gaseous dicobalt hexacarbonyl tert-butylacetylene (CCTBA), C atom (bonded to 4 C), isolated molecule by r²SCAN+rVV10 -> shortest bond length C-C 1.50 Å, longest bond length C-C 1.54 Å
(2×1)-reconstructed Si(100) surface with one Si–OH and one Si–H per dimer, all Si–OH on the same side of the row, C atom (in C4F5; bonded to 2 C, and to Si of the surface) of reacted hexafluorobutadiene (split into C4F5 (on Si) and F (on Si)), coverage 0.85 per nm² by r²SCAN+rVV10 (remark: other products may be lower) -> shortest bond length C-C 1.33 Å, longest bond length C-C 1.45 Å, bond length C-Si (to the surface) 1.89 Å, height above the adsorbate-free surface's top heavy atom 0.4 Å
gaseous tris(tert-butyl)aluminium (Al(tBu)3), C atom (bonded to 3 C and Al; one of 3 alike), isolated molecule by r²SCAN+rVV10 -> shortest bond length C-C 1.53 Å, longest bond length C-C 1.54 Å, bond length C-Al 2.00 Å
clean (0001) surface of ruthenium, C atom (bonded to 3 C and Ru; one of 3 alike) of intact adsorbed (2,4-dimethylpentadienyl)(ethylcyclopentadienyl)ruthenium, coverage 0.99 per nm² by r²SCAN+rVV10 (remark: partly dissociated, with a bond stretched by over 18%) -> shortest bond length C-C 1.42 Å, longest bond length C-C 1.51 Å, bond length C-Ru 2.22 Å, height above the adsorbate-free surface's top heavy atom 3.2 Å
clean CoSi2(111) with the surface stacking sequence Si/Co/Si, C atom (bonded to 3 C and Pt) of intact adsorbed Pt(MeCp)Me3, coverage 0.91 per nm² by r²SCAN+rVV10 -> shortest bond length C-C 1.40 Å, longest bond length C-C 1.49 Å, bond length C-Pt 2.36 Å, height above the adsorbate-free surface's top heavy atom 3.1 Å
bare (100) face of TiN, C atom (bonded to 3 C, and to Ti of the surface) of intact adsorbed benzaldehyde, coverage 0.86 per nm² by r²SCAN+rVV10 -> shortest bond length C-C 1.40 Å, longest bond length C-C 1.46 Å, bond length C-Ti (to the surface) 2.60 Å, height above the adsorbate-free surface's top heavy atom 2.4 Å
amorphous SiO2 with 4.1 Si-CH3 per nm², C atom (in C4F5; bonded to 3 C) of reacted hexafluorobutadiene (split into C5H3F5 (with CH3 from the slab, with no bond to the surface) and F (on Si)), coverage 0.69 per nm² by r²SCAN+rVV10 (remark: one small patch, and a learned potential made the glass; other products may be lower) -> shortest bond length C-C 1.31 Å, longest bond length C-C 1.49 Å, height above the adsorbate-free surface's top heavy atom 0.7 Å
clean (100) facet of the cubic polymorph of TaN (distorted structure), C atom (in C4F2; bonded to 2 C, and to Ta of the surface) of reacted hexafluorobutadiene (split into C4F2 (on N and Ta) and 4 × F (on Ta)), coverage 0.65 per nm² by r²SCAN+rVV10 (remark: the thin slab distorts; the surface is metastable, as it has a lower form; other products may be lower) -> shortest bond length C-C 1.37 Å, longest bond length C-C 1.39 Å, bond length C-Ta (to the surface) 2.13 Å, height above the adsorbate-free surface's top heavy atom 1.4 Å